Simulation summary

1. gaseous GaCl2(NHtBu), name: (tert-butylamido)dichlorogallium: PBE0-D3(BJ)//ωB97X-D3(BJ) (remark: not checked against measurements; the ion is at best metastable) IE_ad 8.48 eV
2. gaseous SiH2(StBu), name: (tert-butanethiolato)dihydridosilicon: ωB97M-V//ωB97X-D3(BJ) (remark: not checked against measurements) IE_ad 6.58 eV